How well do first-principles methods describe NiSeO4·H2O (C2/c)?

Density. Calculations give 3.767 g/cm³ with DFT-PBE, 3.91 g/cm³ with r²SCAN+U and 4 g/cm³ with r²SCAN+U+rVV10. Experiment gives 3.932 g/cm³ (298 K, X-ray density, X-ray powder diffraction).